{"formula": "Ca15GaBO48Se15", "sg": "P1", "xc": "r2SCANh", "density [g/cc]": 3.95}